| formula | symmetry | functional | result |
|---|---|---|---|
| Rb3Ag3P2 | R-3m | Boltzmann equation in r²SCAN+rVV10 | share of the lattice thermal conductivity that is tunnelling between modes at 300 K by the Boltzmann equation in r2SCAN 11.26 %; ratio of the best direction's lattice thermal conductivity to the worst's at 300 K by the Boltzmann equation in r2SCAN 1.10; lattice thermal conductivity in its worst direction at 300 K by the Boltzmann equation in r2SCAN 0.84 W/(m K); mean width of the phonons, as a share of their frequency, at 300 K by the Boltzmann equation in r2SCAN 2.91 %; mean lattice thermal conductivity at 300 K by the Boltzmann equation in r2SCAN 0.90 W/(m K) |
| CdInAsS | P3m1 | r²SCAN+rVV10 | calculated band gap 0.63 eV |
| Ra2MnS3 | Pnma | Boltzmann equation in r²SCAN+rVV10 | share of the lattice thermal conductivity that is tunnelling between modes at 300 K by the Boltzmann equation in r2SCAN 4.66 %; mean width of the phonons, as a share of their frequency, at 300 K by the Boltzmann equation in r2SCAN 1.96 % |
| SrCaPrSbO6 | P-1 | DFT (r2SCAN) | density 5.60 g/cm³; energy above competing phases 40 meV/atom |